First-principles data

triclinic NbTaAs4 in P1 by HISS → cell volume per atom 18 A^3/atom